Relaxed structures from a DFT study of Al on Y's site next to interstitial O in Y2O3 (Ia-3); on the Y site with 6 O at a mean 2.28 Å

They can include metastable forms, forms that only their symmetry keeps from distorting, and reference structures, such as a clean host or a free molecule. Many lattices were held, and may come from another functional. Learned potentials proposed many of the starting structures, and made any amorphous part.

A supercell with the defect (1 Al, 97 O and 63 Y atoms, charge +1, net moment 1 μB), relaxed in HSE06:
161
Lattice="0 -10.6089 -10.6089 -10.6089 10.6089 0 10.6089 0 -10.6089" pbc="T T T"
O 6.794 -6.663 -20.173
O 9.579 -9.118 -19.832
O 1.444 -1.025 -19.568
Y 7.604 -5.294 -18.562
Y -2.293 -0.005 -18.562
Al 2.743 -0.311 -18.518
Y 5.262 -2.597 -18.253
Y 0.054 2.617 -18.236
O 9.244 -6.371 -17.438
O 3.913 -4.187 -17.419
O 1.603 0.82 -17.429
O 6.354 -6.78 -17.298
O 1.029 -3.825 -17.29
O -1.052 -1.511 -17.298
O 3.612 -1.198 -17.13
O 6.776 -3.899 -16.98
O -1.405 1.369 -16.967
Y 7.975 -7.614 -15.931
Y 5.307 -5.285 -15.926
Y 10.604 -5.311 -15.921
Y 2.614 -2.983 -15.932
Y -2.657 -2.318 -15.919
Y 0.043 -0.057 -15.937
Y 5.296 -0.053 -15.874
Y 2.61 2.283 -15.879
O 3.824 -6.671 -14.885
O -1.497 -3.939 -14.87
O 9.125 -3.923 -14.878
O -3.8 1.382 -14.888
O 1.5 -1.399 -14.839
O 4.247 -3.774 -14.561
O 1.024 1.476 -14.551
O 1.379 -4.256 -14.451
O -4.258 -1.493 -14.545
O 6.333 -1.492 -14.539
O -1.044 3.815 -14.544
O 3.933 -9.56 -14.418
O 6.691 -6.342 -14.442
O -1.365 -1.057 -14.444
O 3.908 1.022 -14.431
Y 5.309 -7.951 -13.609
Y -0.007 -2.665 -13.606
Y -2.319 -5.32 -13.272
Y 3.002 -5.288 -13.288
Y -2.98 0 -13.296
Y 7.615 0.001 -13.251
Y -2.304 5.307 -13.271
Y 2.292 -0.011 -13.24
Y -0.01 -7.959 -12.918
Y -5.299 -2.678 -12.941
Y 5.295 -2.646 -12.907
Y -0.007 2.651 -12.917
O 1.367 -6.324 -12.113
O -3.932 -4.279 -12.104
O 6.686 -4.247 -12.112
O -6.65 -1.07 -12.084
O 3.921 -1.034 -12.092
O -1.38 1.042 -12.103
O 1.377 4.257 -12.101
O 4.25 -6.769 -12.012
O -1.058 -3.822 -11.999
O 1.034 -1.496 -11.979
O -4.257 1.458 -11.993
O 6.359 1.496 -11.993
O 4.255 3.815 -11.989
O -1.042 6.796 -11.993
O -1.495 -6.689 -11.66
O 3.809 -3.912 -11.669
O -3.773 -1.414 -11.692
O 6.796 -1.373 -11.657
O 1.482 1.381 -11.655
O -1.49 3.922 -11.662
O 1.493 -9.207 -11.635
Y 2.584 -7.525 -10.633
Y -0.028 -5.286 -10.61
Y 5.3 -5.284 -10.634
Y -2.644 -3.012 -10.619
Y -7.941 -2.283 -10.587
Y 2.646 -2.301 -10.601
Y -5.195 -0.107 -10.623
Y -10.587 0.029 -10.582
Y -0.007 -0.002 -10.603
Y 5.306 0.005 -10.602
Y -2.643 2.298 -10.623
Y 7.958 2.311 -10.601
Y 2.648 2.999 -10.606
Y 0.002 5.306 -10.615
Y 5.294 5.305 -10.611
Y -2.645 7.618 -10.616
O -6.616 1.471 -9.899
O 1.48 -3.917 -9.563
O -1.506 -1.377 -9.56
O 3.818 1.385 -9.564
O -3.815 3.934 -9.589
O 1.49 6.701 -9.562
O -1.454 9.234 -9.565
O 1.003 -6.753 -9.231
O -4.314 -3.745 -9.246
O 4.259 -1.486 -9.227
O -1.05 1.488 -9.225
O 1.043 3.822 -9.227
O -4.256 6.803 -9.238
O -1.4 -4.246 -9.122
O -6.496 -1.296 -9.135
O 1.373 -1.041 -9.113
O -3.917 1.041 -9.117
O 6.696 1.053 -9.114
O -6.698 4.285 -9.149
O 3.922 4.265 -9.111
O -1.382 6.349 -9.126
O -7.382 1.375 -8.678
Y -5.277 2.705 -8.375
Y -0.007 -2.645 -8.301
Y 5.305 2.658 -8.302
Y -0.007 7.937 -8.293
Y 2.293 -5.299 -7.959
Y 3 0.003 -7.954
Y -2.997 5.316 -7.967
Y 2.301 5.306 -7.959
Y -2.305 0.007 -7.943
Y 0.003 2.65 -7.607
Y -5.308 7.956 -7.611
O -3.966 -1.039 -6.782
O 1.382 1.043 -6.784
O -1.389 4.253 -6.799
O -6.696 6.345 -6.797
O -3.921 9.564 -6.801
O 1.04 -3.824 -6.685
O -1.055 -1.489 -6.678
O 4.262 1.492 -6.685
O -4.263 3.812 -6.72
O -6.122 1.749 -6.525
O -9.125 3.873 -6.356
O 1.491 3.924 -6.35
O -3.826 6.674 -6.353
O 3.812 -1.381 -6.347
O -1.485 1.376 -6.339
Y -2.65 -2.311 -5.308
Y 0.008 0 -5.291
Y 5.305 0 -5.31
Y 2.657 2.306 -5.303
Y -2.664 2.988 -5.32
Y -5.323 5.288 -5.32
Y -0.01 5.29 -5.305
Y -7.961 7.608 -5.303
O -3.849 1.354 -4.282
O -6.817 3.902 -4.257
O 1.5 -1.379 -4.229
O 1.054 1.485 -3.909
O -1.061 3.794 -3.931
O -6.352 6.775 -3.932
O -1.383 -1.049 -3.807
O -3.94 4.24 -3.833
O -9.234 6.346 -3.818
Y 0.007 -2.649 -2.988
Y -5.316 2.645 -3.002
Y 2.328 0.01 -2.632
Y -7.617 5.302 -2.648
O -1.367 1.032 -1.468
O -9.546 9.131 -1.328
O -6.801 6.696 -1.034
